DFT results

formula  case  method  remark  adsorbate-induced change in the proposed pathway's maximum energy with respect to the clean surface (gas reference) [eV]
reaction Ir(C2H4)2(acac)* → Ir(C2H4)2* + acac* on Ir(211) precovered with 4.4 Al per nm²  1.82 nm² cell, acac: acetylacetonate  rev-vdW-DF2  this method missed its lab check on clean surfaces' barriers; the barrier may be far too high, as the path may not begin at the reactant's lowest pose; no saddle was found on the path; the clean surface's value is doubtful  0.07
reaction NiCp(NO)* → Ni(Cp)* + NO* on Ni-terminated δ-Ni2Si(100) (axes b < a < c) precovered with 4.8 I per nm²  1.05 nm² cell  RPBE//rev-vdW-DF2  no saddle was found on the path; it binds differently on the clean surface  1.82
adsorbed SiH<sub>4</sub> → adsorbed SiH<sub>3</sub> + adsorbed H on Ni/Si-terminated NiSi(111) bearing 1.3 iPr-amd ligands per nm²  1.54 nm² cell, iPr-amd: N,N'-diisopropylacetamidinate  rev-vdW-DF2  this method missed its lab check on clean surfaces' barriers; no saddle was found on the path; the clean surface's cell may differ in width; the clean surface's value is doubtful; it binds differently on the clean surface  -0.09